DFT results

DFT-r2SCAN gives Y2LuAlS6 (R3) a hole mass (harmonic mean over directions) of 0.577 m_e.

LAK gives tungsten indium gallium oxide (W₂InGaO₈) (Imm2) (under 3 GPa) a density of states within about 0.4 eV of the Fermi level of 0.439 states/eV per atom.

DFT (LDA) gives Re₂CoSn₃ intermetallic (Cmmm) a volume of 18.7 Å³ per atom.

DFT-HSE06 predicts that copper mercury aluminum selenide (CuHg₂AlSe₄) (I4̄2m) has a hole mass (harmonic mean over directions) of 0.217 m_e.

DD-RSH-CAM predicts that HgCdZnMgSe₄ (I4̄) has a calculated band gap of 2.06 eV.

SevenNet-l3i5 (machine-learned potential) predicts that In3Al2AsSb4 (R3m) (-0.5% biaxial strain in the (0001) plane) has an energy relative to the unstrained cell of 0.378 meV/atom and a mean in-plane stress, positive in tension of -0.375 GPa.

DFT-r2SCAN gives CoNi₂Ga intermetallic (P4/mmm) a volume of 11.3 Å³ per atom.

DD-RSH-CAM gives Al₄InP₃As₂ (Imm2) a calculated band gap of 2.27 eV.